DFT results

We ran DFT-r2SCAN on LaOH (F-43m) and found that its heat of formation is -2.45 eV per atom.
When ordered YIn₀.₅Ga₀.₅CO (P3m1) (m/n superlattice, m = 1, n = 1) is calculated with DFT (LDA) (remark: doubtful: it includes the strain energy of another functional's geometry), the heat of formation is -1.39 eV per atom.
We ran DFT-r2SCAN on ordered InSe₀.₅S₀.₅ (Pmn2₁) (m/n superlattice, m = 2, n = 2) and found that its heat of formation is -0.67 eV per atom.
When B2 RhGa (Pm-3m) is calculated with vdW-DF-cx, the DOS within ~0.4 eV of EF is 0.453 states/eV per atom.
We ran WC on Sr₂InSi (Amm2) (remark: doubtful: it includes the strain energy of another functional's geometry) and found that its heat of formation is -0.53 eV per atom.
We ran DFT-PBEsol on L12 PtNi₃ and found that its net magnetic moment μ is 0.59 Bohr magnetons per atom. Measurements on it find a saturation moment per atom of 0.415 μB (Cu3Au type, 0 K, ordered state).
When Ti₄CoCuAl₄ (P4mm) (m/n superlattice, m = 2, n = 2) is calculated with MACE-MPA-0 (machine-learned potential), the V/N is 14.9 A^3/atom.
We ran DFT-HSE06 on In₂Al₂PNSb₂ (P4̄m2) (m/n superlattice, m = 2, n = 2) and found that its computed energy band gap is 0.00 eV.